SrAgSi in P63/mmc, K substitutional on Sr, site fraction 1/8 by optB88-vdW (remark: doubtful: it includes the strain energy of another functional's geometry) -> substitutional energy 1.76 eV
Ti4WRu3 in P4/mmm, Zr substituting for Ti (8-fold site), 1 in 16 by r²SCAN+rVV10 -> substitutional energy 0.56 eV
TaRe3S4Te4 in R3m, Sb substituting for S (next to 3 Re), 1 in 16 by mBEEF -> substitutional energy 1.57 eV
HfTi2VO8 in Cm, S substitutional on O (site 2 of 8), site fraction 1/32 by HSE (remark: doubtful: it includes the strain energy of another functional's geometry) -> substitutional energy 4.34 eV
Ge3Si2C in P3m1, Al substitutional on Si (site 1 of 2), site fraction 1/18 by GGA-PBEsol (remark: doubtful) -> substitutional energy 0.52 eV
In6P5As in Pmm2, Al substituting for In (site 4 of 4), 1 in 12 by PET-OMat-S (machine-learned potential) -> substitutional energy -0.65 eV
SrNb5O8 in P4/m, Zr substitutional on Nb (4-fold site), site fraction 1/10 by PET-MAD-S 1.6 (machine-learned potential) -> substitutional energy -0.15 eV
MgCd5Te6 in P-4m2, I substitutional on Te (site 1 of 3), site fraction 1/12 by PBEsol+D3(BJ) (remark: doubtful: it includes the strain energy of another functional's geometry) -> substitutional energy 0.55 eV
wurtzite-derived BeSiN2, Re substitutional on Si, site fraction 1/8 by GGA-PBEsol (remark: doubtful: two programs disagree under PBEsol) -> substitutional energy 6.73 eV
ordered Ba0.5Sr0.5Pt4B in P6/mmm, Ga substitutional on B, site fraction 1/6 by MACE-MPA-0 (machine-learned potential) -> substitutional energy 0.64 eV
La3YPt8 in Cm, Ba substituting for La (next to 4 La and 12 Pt), 1 in 9 by r²SCAN -> substitutional energy 0.93 eV
RuTlOCl4, Se substitutional on Cl in a sheet, site fraction 1/16 by r²SCAN -> substitutional energy 1.23 eV
ε-InSe, Na substitutional on Se (site 2 of 2), site fraction 1/16 by HSE06+D3(BJ) (remark: doubtful: it includes the strain energy of another functional's geometry) -> substitutional energy 1.76 eV
NiAg7 in Fm-3m, Cu substituting for Ag (next to 12 Ag), 1 in 28 by GGA-PBEsol -> substitutional energy 0.22 eV
Ta2RuSi2 in C2/m, Al substitutional on Si, site fraction 1/12 by r²SCAN -> substitutional energy 0.80 eV
HgZnTe2 in P3m1, Sb substituting for Te (next to 4 Hg), 1 in 16 by vdW-DF3-opt1 (remark: doubtful: it includes the strain energy of another functional's geometry) -> substitutional energy 0.62 eV
Cu3Au-type PtNi3, Li substitutional on Ni, site fraction 1/24 by GGA-PBEsol -> substitutional energy -0.36 eV
NiCuGa4 in Fmmm, Au substitutional on Ni, site fraction 1/4 by GAM -> substitutional energy 1.48 eV
beta-Al2TiO5 in Cmcm, S substituting for O (next to 2 Al and 1 Ti), 1 in 30 by GGA-PBEsol -> substitutional energy 4.76 eV
YPdTl in P31m, Au substitutional on Tl, site fraction 1/9 by rev-vdW-DF2 (remark: doubtful: it includes the strain energy of another functional's geometry) -> substitutional energy -0.50 eV
SiO2 in C2/m, As substitutional on O (site 8 of 8), site fraction 1/24 by GGA-PBEsol -> substitutional energy 6.31 eV
ordered SnS1.5Te0.5 in P1, Se substitutional on Te (site 1 of 2), site fraction 1/4 by r²SCAN (remark: doubtful: it includes the strain energy of another functional's geometry) -> substitutional energy -0.58 eV
delafossite LaCuO2 in R-3m, Cr substitutional on Cu, site fraction 1/8 by r²SCAN -> substitutional energy 0.07 eV
Ir5InAl4 in P4/mmm, Tl substituting for In, 1 in 4 by r²SCAN -> substitutional energy 1.48 eV
Au12Ge in Im-3, Ga substitutional on Au, site fraction 1/24 by WC (remark: doubtful: it includes the strain energy of another functional's geometry) -> substitutional energy -0.74 eV
ordered SnS1.2Se0.8 in Cm, Al substitutional on Sn (next to 6 S), site fraction 1/10 by optB86b-vdW (remark: doubtful: it includes the strain energy of another functional's geometry) -> substitutional energy -0.67 eV
Ni6Cu3Sn2Sb in P-3m1, Pd substitutional on Ni (next to 4 Cu, 1 Sb and 3 Sn), site fraction 1/24 by HSE -> substitutional energy -0.55 eV
ordered AlP0.25As0.25Sb0.5 in R3m, Ge substitutional on Al (next to 1 As and 3 P), site fraction 1/16 by PET-OMat-S (machine-learned potential) -> substitutional energy 1.39 eV
SrTaNO2 in I4cm, Ba substitutional on Sr, site fraction 1/8 by PET-MAD-S 1.6 (machine-learned potential) -> substitutional energy 0.28 eV
GaBP2 in P3m1, Zn substitutional on B (site 2 of 2), site fraction 1/8 by PBEsol+D3(BJ) (remark: doubtful: it includes the strain energy of another functional's geometry) -> substitutional energy 0.04 eV
Cs2ZrO3 in Cmcm, Ta substitutional on Zr, site fraction 1/6 by GGA-PBEsol -> substitutional energy 2.30 eV
Sr3Ag11 in C2/m, Y substituting for Sr (16-fold site), 1 in 6 by rMS-RPBEl (remark: doubtful: it includes the strain energy of another functional's geometry) -> substitutional energy -0.15 eV